Simulation summary

Within PBEsol, hexagonal LiWN$_2$ in P6$_3$/mmc is found to have an enthalpy of formation of -0.70 eV per atom.

The (10-11) surface of PtB in P63/mmc was studied in r2SCAN (remark: perhaps lowered by a distortion), where its surface energy σ equals 0.52 J m-2.

Within perturbation theory (r2SCAN), Zn2AuInTe4 in I-4 is found to have an ε$_∞$ (AMSET input) of 10.5.

orthorhombic Lu$_3$Os in Pnma was studied in r2SCAN, where its calculated VBM–CBM gap equals 0.00 eV.

Within HSE06, K3NaMg2Ge2O8 in Pca21 is found to have a calculated VBM–CBM gap of 5.46 eV.

orthorhombic B$_2$O$_3$ in Pbcn (temperature: 300, bands: hse06, doping: 19) was studied in Boltzmann transport at a constant relaxation time (r2SCAN's bands fitted to HSE06's, with spin-orbit coupling), where its Seebeck coefficient at room temperature and an electron concentration of 10¹⁹ cm⁻³ in the constant relaxation time approximation equals -237 μV K⁻¹, its transport effective mass at an electron density of 10¹⁹ cm⁻³ and 300 K equals 0.62 mₑ, its n-type complexity factor N$_v$*K* at room temperature and n = 10¹⁹ cm⁻³ equals 1.0, its doping-optimized n-type power factor at room temperature for a 10 fs scattering time equals 3.3 μW/(cm K²), its best-axis power factor S²σ at optimal electron doping at room temperature for a relaxation time of 10 fs equals 43.7 μW/(cm K²) and its ratio of the maximum n-type power factor along the best axis to the worst-axis power factor at the same carrier concentration and 300 K equals 3.3.

trigonal AcZrNbO$_6$ in P-31c (gap: HSE06, wavelength: 589, thickness: 500) was studied in r2SCAN, where its calculated E$_P$ at the smallest direct gap equals 0.01 eV.

Within r2SCAN, orthorhombic In(SeO$_3$)Br in Pnma is found to have a bulk modulus B$_0$ of 38 GPa.

Within r2SCAN, monoclinic Cs$_2$SrSiS$_4$ in P2$_1$/c (temperature: 300) is found to have a largest principal value of the r2SCAN BTE lattice thermal conductivity tensor at room temperature of 0.56 W m⁻¹ K⁻¹, an isotope-pure κ$_{ph}$ at room temperature, averaged over directions (BTE, r2SCAN) of 0.47 W m⁻¹ K⁻¹, a fractional four-phonon contribution to the inverse lifetime of heat-carrying phonons at room temperature from Boltzmann transport theory at the r2SCAN level of 11.4 %, a phonon mean free path at 50% cumulative lattice thermal conductivity at room temperature (BTE, r2SCAN) of 12.7 nm, a phononic thermal conductivity κ$_{ph}$ parallel to the crystallographic a axis at room temperature from the BTE at the r2SCAN level of 0.39 W m⁻¹ K⁻¹ and a lattice thermal conductivity along the b axis at room temperature (BTE, r2SCAN) of 0.45 W m⁻¹ K⁻¹.

Within r2SCAN+rVV10, rhombohedral KNaSn$_2$Cl$_6$ in R3 is found to have a magnetization M of 0.00 Bohr magnetons per atom.

Within r2SCAN, the (11-21) facet of hexagonal Hf$_2$Mo$_3$Si in P6$_3$/mmc is found to have a surface energy σ of 2.52 J m-2.

Within r2SCAN+rVV10, orthorhombic Rb$_2$Se$_5$ in P2$_1$2$_1$2$_1$ is found to have an enthalpy of formation of -0.71 eV per atom.

Within r2SCAN, the (103) facet of tetragonal SrAg$_2$Si$_2$ in I4/mmm is found to have a surface energy σ of 1.01 J m-2.

Within r2SCAN, monoclinic WO$_2$ in P2$_1$/c is found to have a bulk modulus B$_0$ of 301 GPa.

tetragonal TiW$_6$Re$_3$ in P4/nmm was studied in r2SCAN, where its width of the photon-energy range with indefinite permittivity equals 0.00 eV, its CIE 1976 a,b chroma equals 3, its perceptual lightness L* equals 77, its a* value equals 0.00, its b* value equals -3 and its minimum principal-axis plasma energy ħω_p,min equals 3.33 eV.

Within G0W0 from r2SCAN (with r2SCAN's spin-orbit coupling added), trigonal TlYO$_3$ in P-3c1 is found to have a calculated minimum direct band gap (G0W0+SOC) of 2.60 eV and a calculated energy difference between the lowest direct and fundamental quasiparticle gaps (G₀W₀ including spin–orbit coupling) of 0.23 eV.

The (101) facet of monoclinic Cu$_2$B$_2$Se$_3$S in C2 was studied in r2SCAN, where its surface energy σ equals 0.38 J m-2.

Within r2SCAN, the (010) facet of C49 HfSi$_2$ is found to have an E$_{vac}$ − E$_F$ of 4.25 eV. As measured, HfSi2 (Cmcm) has a work function of 4.51 eV (298 K).

Within r2SCAN, cubic V$_3$W in Fm-3m is found to have a shear modulus of 54 GPa and an E of 148 GPa.

Within r2SCAN+rVV10, rhombohedral WMoS$_4$ in R-3m is found to have a calculated density of 6.20 g/cm^3, an energy above the lowest-energy combination of other phases of 4 meV atom⁻¹ and a cohesive energy E$_c$ of 5.40 eV per atom.

trigonal MgPtTeO$_6$ in P-31c was studied in HSE06, where its enthalpy of formation equals -1.26 eV per atom.

Within HSE06, rhombohedral Be$_3$V$_2$O$_8$ in R3 is found to have a calculated VBM–CBM gap of 4.84 eV.

monoclinic Sr$_3$CaAl$_2$Ir$_2$SbAsO$_6$ in Pc was studied in r2SCAN, where its magnetization M equals 0.00 Bohr magnetons per atom.

Within r2SCAN, Mg2BeN2 in R-3m is found to have a volume of 12.4 Å³/atom.

CuO in Pbam (temperature: 300) was studied in Boltzmann equation in r2SCAN+U, where its mean relative phonon linewidth at room temperature (r2SCAN+U) equals 0.9 % and its coherence fraction κ$_C$/κ$_L$ at room temperature (r2SCAN+U, BTE) equals 1.86 %.

Sr6AuAl7O16 in I-42d was studied in r2SCAN, where its magnetization M equals 0.00 Bohr magnetons per atom.

The (10-10) facet of rhombohedral Sn$_4$O$_3$S in R3 was studied in r2SCAN+rVV10, where its surface energy σ equals 0.46 J m-2.

Within r2SCAN+U, with HSE06's ε∞, monoclinic SrFeP$_2$O$_7$ in P2$_1$/c is found to have an ε(0) of 7.5.

cubic ScAuSi in F-43m was studied in r2SCAN, where its enthalpy of formation equals -0.74 eV per atom.

Within PBEsol, tetragonal Zr$_2$Nb$_2$In in P4/nmm is found to have a calculated density of 7.97 g/cm^3 and a density of states at the Fermi level of 0.95 per eV per atom.

Within r2SCAN, Rh3Zn2Si in P-3m1 is found to have a magnetization M of 0.00 Bohr magnetons per atom.

trigonal Mg$_2$CdAs$_2$ in P-3m1 was studied in TASK, where its calculated energy difference ΔE$_g$ between the smallest direct and fundamental band gaps in TASK equals 0.58 eV.